At the r²SCAN+rVV10 level, CO on fluorinated wurtzite ZnO(0001) (5.6 bridging F/nm²) (molecular adsorbate, areal density 0.92 nm⁻²) (remark: the slab has an unscreened polarization field) shows a shortest C(adsorbate)-Zn(surface) bond length of 2.12 angstrom and a largest change in C-O bond length on adsorption of -0.004 angstrom.